Simulation summary

Formula, Case, Functional, Remark, log10[uptake rate on W(110) / uptake rate on Si₃N₄] at 250 °C, log10[uptake rate on W(110) / uptake rate on Si₃N₄] at 400 °C, log10[uptake rate on W(110) / uptake rate on Si₃N₄] at 550 °C
bare W(110) versus amorphous Si₃N₄ with surface densities of 4.3 nm⁻² NH₂ and 4.3 nm⁻² NH, "initial uptake of MoCl5 after the inhibitor 1,3-diisopropylimidazol-2-ylidene (100 Pa; a layer with a one-molecule gap in each cell wherever it stays), precursor at 10 Pa", transition-state theory on optB88-vdW//r2SCAN+rVV10 (no better than guessing on published processes), "r2SCAN+rVV10 missed its lab check on sticking probabilities; first steps on ideal surfaces, not a film's selectivity; one patch of a glass that a learned potential made; the slab has a lower form; this approach missed its lab check on selectivity; uptake on Si3N4 may be too high; uptake on W(110) is rough", 0.0, 0.0, 0.4